formula  symmetry  case  observed  theory  remark  result
YMn2B2  #139  substitutional gallium on the boron site (Ga_B), sublattice concentration 1/10  -  DFT-PBEsol  -  density of states within about 0.4 eV of the Fermi level 0.783 states/eV per atom; spin polarisation near the Fermi level 22.67 %; net spin moment of the cell 11.05 μB; largest spin moment on one atom 1.236 μB
Au5Cu4Ge(101) slab  #123  12.2 Å thick  -  DFT-PBEsol  -  surface energy 1.3 J/m²
CoNiInSb  #51  -  -  SevenNet-0 (machine-learned potential)  -  volume 17 Å³ per atom
Ti8ZnSb2  P-1  neutral Zn-on-Ti antisite (site 1 of 4), 33-atom cell, from the pure elements  -  DFT-PBEsol  doubtful: it relaxed to a cell whose proportions differ from the given one's by over 8%  defect formation energy 0.2 eV
cotunnite HfO2  #62  substitutional sodium on the hafnium site (Na_Hf), sublattice concentration 1/8  -  DFT-r2SCAN  -  lattice constant a 5.570 Å; lattice constant b 3.334 Å; lattice constant c 6.548 Å; mean distance from the doped site to its 9 nearest neighbours 2.423 Å; change in volume per atom 2.283 %
V2O5  #9  neutral interstitial hydrogen (H_i), simulation box of 28 atoms  undoped V2O5 (orthorhombic, Pmmn): optical gap 2.2 eV (single crystal, optical absorption edge)  DFT-HSE06  -  theoretical widest gap near the Fermi level 1.767 eV; theoretical gap between filled and empty levels 0.919 eV; net spin moment of the cell 1 μB; largest spin moment on one atom 0.656 μB
ZrTe  -  substitutional selenium on the tellurium site (Se_Te) in a sheet, sublattice concentration 1/18  -  DFT-HSE06  doubtful  electron affinity 3.7 eV
La2PdCuGe2(11-20) slab  #187  8.6 Å thick  -  DFT-r2SCAN  -  mean distance to the nearest neighbour 2.656 Å; distance between the film's outermost nuclei 6.920 Å; shortest distance between two atoms 2.387 Å
GeSi7  P-4m2  Sn substituting for Ge, 1 in 4  -  optB88-vdW  doubtful: it includes the strain energy of another functional's geometry  substitution energy 0.6 eV
Sc5CuSe5S3  #8  -  -  DFT-r2SCAN  -  energy of formation -1.8 eV per atom
TaTcIrAl  #216  -  -  DFT-PBEsol  -  volume 15 Å³ per atom
Ti2Pt9Pd  #123  substitutional silver on the platinum site (Ag_Pt) (site 2 of 4), sublattice concentration 1/18  -  DFT-r2SCAN  -  density of states within about 0.4 eV of the Fermi level 0.653 states/eV per atom
SrIn2Bi(100) slab  #59  7.3 Å thick  -  DFT-r2SCAN  doubtful  work function 2.6 eV
Y2NiAl8  #123  neutral aluminum vacancy (V_Al) (site 3 of 3), 33-atom supercell, elemental reference states  -  DFT-HSE06  doubtful: it includes the strain energy of another functional's geometry  defect formation energy 1.6 eV
TaNb3Co8  #156  neutral cobalt on the niobium site (Co_Nb) (next to 12 Co and 4 Nb), simulation box of 36 atoms  -  DFT-PBEsol  -  density of states within about 0.4 eV of the Fermi level 1.401 states/eV per atom; spin polarisation near the Fermi level -11.73 %; net spin moment of the cell 12.36 μB; largest spin moment on one atom 1.076 μB
LaCuAlSi2  #119  -  -  DFT-HSE06  -  density of states within about 0.4 eV of the Fermi level 0.333 states/eV per atom
RuAl2  #70  substitutional copper on the ruthenium site (Cu_Ru), sublattice concentration 1/8  -  DFT-HSE06  -  theoretical gap between filled and empty levels 0.000 eV
AcOH(110) slab  #216  8.3 Å thick  -  DFT-PBEsol  -  theoretical band gap 3.2 eV
Sr2Pd4As3  #119  -  -  DFT (LDA)  -  density of states within about 0.4 eV of the Fermi level 0.439 states/eV per atom
zinc-blende BP  F-43m  (110) surface, 4.8 Å film  -  DFT-r2SCAN  -  surface energy 2.1 J/m²
HfNbMn2(110) slab  #123  6.5 Å thick  -  DFT-HSE06  -  net moment 1.0 μB per atom
BaPd2Au(10-10) slab  #166  4.0 Å thick  -  DFT-HSE06  -  work function 3.2 eV
Ga3AlBAs5  Imm2  -  -  DFT-r2SCAN  -  lattice constant a 3.863 Å; lattice constant b 3.873 Å; lattice constant c 27.89 Å; density 4.948 g/cm³; mean distance to the nearest neighbour 2.365 Å; shortest distance between two atoms 2.233 Å
Fe8Zn  #139  -  -  BEEF-vdW  -  density of states within about 0.4 eV of the Fermi level 0.942 states/eV per atom; spin polarisation near the Fermi level -5.69 %; largest spin moment on one atom 2.262 μB